[detailed balance with unit sticking on rev-vdW-DF2] MoOF3 adsorbed on Mo(321) (remark: this method missed its lab check on binding energies): log10 of the rate constant for desorption in s⁻¹ at 200 °C = -36.2, log10 of the rate constant for desorption in s⁻¹ at 300 °C = -26.5, log10 of the rate constant for desorption in s⁻¹ at 400 °C = -19.7
[detailed balance with unit sticking on rev-vdW-DF2] CH3CHCHC(CH3)O adsorbed on the Al/Ni termination of NiAl(110) (remark: this method missed its lab check on binding energies): log10 of the rate constant for desorption in s⁻¹ at 200 °C = 5.5, log10 of the rate constant for desorption in s⁻¹ at 300 °C = 7.9, log10 of the rate constant for desorption in s⁻¹ at 400 °C = 9.6